DFT results

compound  system  method  remark  result
(100) surface of Si0.5Ge0.5 in the 2×1 reconstruction with one H at each end of every dimer  etch step (*Ge)Si(OH)3 + H2O(g) → *GeH + Si(OH)4(g) (H2O breaking the last Si-Ge back bond; once the site has reacted with 2 H2O), at the Si that starts bonded to O at 1.63, O at 1.64, O at 1.64 and Ge at 2.39 Å, whose 2.39 Å bond breaks, 1.22 nm² cell  rev-vdW-DF2//r²SCAN+rVV10  r2SCAN+rVV10 missed its lab check on barriers; one random arrangement of the alloy  forward barrier from the adsorbed state 1.09 eV; TS energy relative to isolated reactants 0.66 eV
Si(100)-(2×1), with one Cl on each dimer atom  etch step (*O)(*Si)(*SiCl)SiCl + HCl(g) → (*O)(*SiCl)SiCl2 + *SiH (HCl breaking the Si-Si back bond; O inserted in one of its back bonds), 1.18 nm² cell  HSE06-D3(BJ)//r²SCAN+rVV10  r2SCAN+rVV10 missed its lab check on barriers; a lower path may exist  forward barrier from the adsorbed state 2.02 eV; TS energy relative to isolated reactants 1.86 eV; backward activation energy Ea,b 2.36 eV; Ea,overall (largest value of later-state energy minus earlier-state energy) 2.02 eV